Computed values

## Fe2USi2 (I4/mmm), +1.5% isotropic strain within the (001) plane
DFT-PBEsol results
volume: 14 Å³/atom

## PbLa3B (Pm-3m)
PET-OMat-S (machine-learned potential) results
volume: 31 Å³/atom